Computed values

| Crystal | Symmetry | Functional | Conduction-band effective mass [m_e] |
|---|---|---|---|
| In$_3$GaTeSe$_2$S | #8 | HSE06+D3(BJ) | 0.16 |